{"compound": "TlBa2SbO6", "space_group": "Fm-3m", "method": "r²SCAN", "first-step weight loss due to O2 release [%]": 2.3}
{"compound": "Ba2 Ni1 O6 Rh1", "space_group": "Fm-3m, cubic", "system": "species: O2, start: crystal", "method": "r2SCAN+U", "first-step weight loss due to O2 release [%]": 1.5}
{"compound": "Li2NiO2F", "space_group": "Immm", "method": "r2SCAN+U", "first-step weight loss due to O2 release [%]": 6.5}
{"compound": "Au2 O8 Sr5", "space_group": "I4/mmm, tetragonal", "method": "r²SCAN", "first-step weight loss due to O2 release [%]": 5.0}
{"compound": "Na3BaIO6", "space_group": "C2", "method": "r²SCAN", "first-step weight loss due to O2 release [%]": 9.9}
{"compound": "Ba2 Bi1 Ca1 O6", "space_group": "Fm-3m, cubic", "method": "r²SCAN", "first-step weight loss due to O2 release [%]": 1.3}
{"compound": "Ba2NdFeO5", "space_group": "Ima2", "method": "r2SCAN+U", "first-step weight loss due to O2 release [%]": 1.3}
{"compound": "Bi1 Na3 O5 Sr1", "space_group": "P-1, triclinic", "method": "r²SCAN", "first-step weight loss due to O2 release [%]": 3.6}
{"compound": "CuSiO3", "space_group": "Pmma", "method": "r²SCAN", "first-step weight loss due to O2 release [%]": 11.5}
{"compound": "Cs2 O5 Pb2", "space_group": "C2/m, monoclinic", "method": "r²SCAN", "first-step weight loss due to O2 release [%]": 0.9}
{"compound": "O5 Ra2 Tl2", "space_group": "Ima2, orthorhombic", "method": "r²SCAN", "first-step weight loss due to O2 release [%]": 1.1}
{"compound": "platinum(IV) oxide (PtO2)", "space_group": "Pa-3, cubic", "method": "r²SCAN", "first-step weight loss due to O2 release [%]": 4.7}